Computed values

HfTiV₂O₈ in Pm, +2.4% biaxial strain in the (010) plane by PBE → largest atomic spin magnetic moment 1.037 μ_B
NbZr₂TiSi₄ in Pm by PBE → Nb-site bond length averaged over the 7 nearest neighbours 2.676 angstrom
Cu3AsS3 in R3c by PBEsol → formation energy -0.18 eV atom⁻¹; vs experiment: Cu3AsS3 (phase not stated): formation enthalpy = -163.9 kJ/mol (298 K, EMF)
TaWC₂ in C2/m, -2.25% biaxial strain in the (001) plane by PBEsol → lattice parameter a 10.07 angstrom, lattice constant b 3.034 angstrom, lattice parameter c 5.519 angstrom, theoretical density 15.57 g/cm³, mean nearest-neighbour distance 2.132 angstrom, shortest center-to-vertex distance in the W coordination polyhedron 2.117 angstrom
indium(II) selenide (InSe), isolated sheet, +1.6% uniaxial strain in its plane, at right angles to a shortest lattice vector by PBEsol → E_vac − E_VBM 5.97 eV
RuNiGe₄ in R3̄m by PBEsol → volume 15.9 Å³/atom
ScGa2AlN4 in P3m1, at 4 GPa by PBE → lattice parameter a 3.241 angstrom, lattice parameter c 10.47 angstrom, theoretical density 4.661 g/cm³, mean nearest-neighbour distance 1.950 angstrom, shortest center-to-vertex distance in the Al coordination polyhedron 1.877 angstrom, first-shell Al bond distance (max.) 1.944 angstrom
PbSi₅C₆ in P3m1 by GFN1-xTB (tight binding) → electron effective mass 0.75 m0
V₂W₃C₂N₃ in Pm, -1.5% biaxial strain in the (001) plane by LDA (remark: doubtful) → E(ε) − E(0) 12.91 meV per atom
15R-ZnS in R3m, -3% biaxial strain in the (0001) plane, other dimensions held by PET-OMAD-S (machine-learned potential) → E(ε) − E(0) 21.21 meV per atom, average in-plane stress (σ_xx + σ_yy)/2 (tensile > 0) -6.255 GPa
CoGe in Pm-3m by revPBE → electronic DOS in a window of about ±0.2 eV centered on the Fermi energy 0.563 states/eV per atom, spin polarization near the Fermi level -27.34 %, largest atomic spin magnetic moment 0.810 μ_B
Li₈GeO₆ in P6₃cm, +0.5% uniaxial strain along [1-100] by PBEsol → orientationally averaged effective hole mass (harmonic average) 2.227 m0, E(ε) − E(0) 0.084 meV per atom, uniaxial stress (tension positive) 0.609 GPa